SnSTe (P6$_3$mc), +2% uniaxial strain along [1-100] by r2SCAN+D3(BJ) => lowest zone-center optical phonon frequency (negative if imaginary) 24.38 cm⁻¹
Zr$_3$SiSe (Cmcm) by PBEsol => lowest zone-center optical phonon frequency (negative if imaginary) 76.23 cm⁻¹
TaMoAuPt (Pmmm), on the lattice of TaMoRhPt by PET-OMat-S (machine-learned potential) => lowest zone-center optical phonon frequency (negative if imaginary) 100.6 cm⁻¹
CdHgZn$_5$O$_7$ (R3m) by MACE-MPA-0+D3(BJ) (machine-learned potential) => lowest zone-center optical phonon frequency (negative if imaginary) 10.90 cm⁻¹
LaInGe (P3m1) by PET-OMAD-S (machine-learned potential) => lowest zone-center optical phonon frequency (negative if imaginary) 116.2 cm⁻¹
Sr2CuInO3Te (P4/nmm) by HSE06 => lowest zone-center optical phonon frequency (negative if imaginary) -76.36 cm⁻¹
AlB2-type TiB2 (P6/mmm), +2.4% biaxial strain in the (10-10) plane by PET-MAD-S 1.6 (machine-learned potential) => lowest zone-center optical phonon frequency (negative if imaginary) 450.5 cm⁻¹
TaZr$_3$Ti$_2$N$_6$ (P$\bar{3}$m1) by PBEsol => lowest zone-center optical phonon frequency (negative if imaginary) 89.95 cm⁻¹